[evGW@r²SCAN] RbBaAs (space group P6₃/mmc): calculated bandgap energy = 1.6 eV
[LDA (VWN)] Nb₂VAu (space group P4/mmm): mean density of states in a window of roughly ±0.2 eV centred on EF = 0.918 states/eV per atom, mean Fermi velocity ⟨vF⟩ = 3.759 10⁵ m/s
[rev-vdW-DF2] wurtzite InSb, sheared by +5.4% between the [11̄00] and [0001] axes: strain energy = 4.797 meV atom⁻¹, shearing stress = 0.779 GPa
[DFT (PBEsol)] Hf₂CS MAX phase: V/N = 14 Å^3/atom
[vdW-DF3-opt1] LaRhSi2 (space group R-3m): mean density of states in a window of roughly ±0.2 eV centred on EF = 0.422 states/eV per atom, mean Fermi velocity ⟨vF⟩ = 4.438 10⁵ m/s
[DFT (PBEsol)] Sr₂YBiO₆ (space group C2/m) (remark: without LO-TO splitting): highest-frequency Γ mode without LO–TO splitting = 667 cm⁻¹
[hybrid DFT (HSE06)] CuAlSe₂ (space group P4₂/m) (remark: without LO-TO splitting): highest-frequency Γ mode without LO–TO splitting = 440 cm⁻¹
[DFT (r2SCAN)] Li₃Y₆Al₂In (space group Immm): lowest q = 0 optical phonon frequency ν_opt (minus sign if imaginary) = 58.20 cm⁻¹
[hybrid DFT (HSE06)] LuSc₃N₄ (space group P6̄m2): me* = 0.38 m₀
[PET-MAD-S 1.6 (machine-learned potential)] Ba₂AuCu (space group P4/mmm): V/N = 31 Å^3/atom
[r²SCAN+rVV10] Sn₅S₂SeTe₂ (space group C2/m): V/N = 28 Å^3/atom
[rVV10] ordered Zr₀.₇₅Ti₀.₂₅Se₂ (space group R3̄m): lowest q = 0 optical phonon frequency ν_opt (minus sign if imaginary) = -67.99 cm⁻¹
[MS-PBEl] ZrAgSn (space group P6₃mc): mean density of states in a window of roughly ±0.2 eV centred on EF = 0.331 states/eV per atom
[DFT (r2SCAN)] rock-salt ZnO (space group Fm3̄m), +0.5% [001] uniaxial strain: calculated minimum vertical band gap = 2.972 eV [measured: unstrained ZnO (P63mc): band gap 3.2 eV (300 K)]
[DFT (PBEsol)] Ti₄Ru₃Ag (space group Pmmm) (remark: without LO-TO splitting): highest-frequency Γ mode without LO–TO splitting = 311 cm⁻¹
[LDA+U] ZnO₂ (space group Pa3̄) (remark: without LO-TO splitting): highest-frequency Γ mode without LO–TO splitting = 916 cm⁻¹